DFT results

[DFT (r2SCAN)] ordered Ba0.25Sr0.25Ca0.5AuAg in C2/m, No. 12: average distance from Ba to its 14 nearest neighbors = 3.586 Å, average distance from Sr to its 14 nearest neighbors = 3.558 Å